Computed values

Mo4AsP7 (P3m1) was studied in DFT-HSE06 (remark: doubtful: it includes the strain energy of another functional's geometry), where its E_mix (ref. MoAs2 and MoP2, both P-6m2) equals 8.505 meV atom⁻¹.